Computed values

## freestanding monolayer 2H-WSe2 with NH2 at the Se site
rev-vdW-DF2 results
remark: a lower bound, as the guest's own compounds aren't counted; not checked against measurements
charge-neutral formation energy, W-rich limit, with N2 and H2 molecules as the N and H references: 0.38 eV
charge-neutral formation energy, Se-rich limit, with N2 and H2 molecules as the N and H references: 1.12 eV

## H_S defect in a free-standing 2H-MoS2 monolayer
HSE06 results
remark: a lower bound, as the guest's own compounds aren't counted; not checked against measurements
neutral defect formation energy (Mo-rich, H from H2 gas): 1.08 eV
neutral defect formation energy (S-rich, H from H2 gas): 2.54 eV

## Ti_W-V_S defect pair in a free-standing 2H-WS2 monolayer
rev-vdW-DF2 results
remark: a lower bound, as the guest's own compounds aren't counted; not checked against measurements
defect formation energy in the neutral charge state, W-rich limit, hcp Ti reference: 1.23 eV
defect formation energy in the neutral charge state, S-rich limit, hcp Ti reference: -0.01 eV